DFT results

When K₃Bi₃ZrS₈ [R3̄m] is calculated with r2SCAN+rVV10, the average electron effective mass is 0.45 m₀. When KMg4Mn6O15 [Im-3m] is calculated with r2SCAN+U, the stiffness matrix element C11 is 220 GPa, the stiffness matrix element C12 is 79.3 GPa and the stiffness matrix element C44 is 88.2 GPa.